triclinic Li₉Fe₅O₁₄ [P1̄] was studied in r²SCAN+U, where its net magnetization equals 0.00 μB/atom.
tetragonal CsRuP [P4/nmm] was studied in DFT (PBE), where its E_f equals -0.56 eV atom⁻¹.
Within r²SCAN+rVV10, rhombohedral CuF₃ [R3̄c] is found to have a net magnetization of 0.00 μB/atom.
Within DFT (PBE), hexagonal LiLa₃As₂Te₃ [P6₃/mcm] is found to have a crystal density of 6.59 g cm⁻³, an E_compound − E_competing phases of 76 meV per atom, a cohesive energy of 4.38 eV atom⁻¹ and a density of states at the Fermi level of 0.20 per eV per atom.
Within DFT (PBE), monoclinic TmNi₂B₂ [C2/c] is found to have a crystal density of 8.59 g cm⁻³, an E_compound − E_competing phases of -5 meV per atom and a density of states at the Fermi level of 0.50 per eV per atom.
hieratite (K₂SiF₆) was studied in PBE0, where its net magnetization equals 0.00 μB/atom.
Within DFT (r2SCAN), tetragonal MnFeCu₂P₂ [P4₂22] is found to have a crystal density of 5.99 g cm⁻³, a cohesive energy of 3.99 eV atom⁻¹ and a density of states at the Fermi level of 0.17 per eV per atom.
orthorhombic PdF₂ [Pbca] was studied in DFT (r2SCAN), where its net magnetization equals 0.00 μB/atom.